Simulation summary

non-crystalline SiO₂ with 4.1 surface OH groups per square nanometer, reaction [C4H10O3P]* + Mo(cht)(CO)3 → [C4H10O3P]Mo(cht)(CO)2* + CO (Mo(cht)(CO)3 = tricarbonyl(cycloheptatriene)molybdenum) at a full inhibitor layer of butylphosphonic acid (bound by BuPO3H2 + OH* → PC4H10O3* + H2O; 3.4 per nm²), 1.45 nm² cell, gas at 10 Pa; transition-state theory on ωB97M-V//r²SCAN+rVV10 (remark: not checked against measurements; a spectator ligand has slipped on or left its metal; an unconfirmed saddle; one patch of a glass that a learned potential made; the separated products may be too high; the slab has a lower form; with estimated vibrations); log10(net TOF / s⁻¹) at 150 °C, without competing reactions -11.0; log10(net TOF / s⁻¹) at 250 °C, without competing reactions -9.1; log10(net TOF / s⁻¹) at 350 °C, without competing reactions -7.9